Q: What does DFT-HSE06 give for LaMgIO6 in P312?
A: The atomic volume is 13.5 A^3/atom.

Task: estimate the r2SCAN+U result for Mg10Ni9O21 in P-3c1.
Answer: atomic volume 9.4 A^3/atom

Task: estimate the r2SCANh result for ordered Ra2BaHf2.5Ti0.5O9 in C2/m.
Answer: atomic volume 14.5 A^3/atom

Task: estimate the DFT-r2SCAN result for Cs2WO2F4 in Cm.
Answer: atomic volume 19.1 A^3/atom